formula; system; theory; remark; transition level above valence band of orthorhombic HfO2 (+2/+1) [eV]; transition level above valence band of orthorhombic HfO2 (+1/0) [eV]; transition level above valence band of orthorhombic HfO2 (0/-1) [eV]
O vacancy with added Cl near the interface of orthorhombic HfO2(100) on amorphous SiO2; in o-HfO2, 0.3 Å away from interface 1; TASK; "one site in one model; a metastable level in HSE06; includes a wider rearrangement of the stack; the same calculation in HSE06 missed its lab check"; 0.10; 4.89; 2.96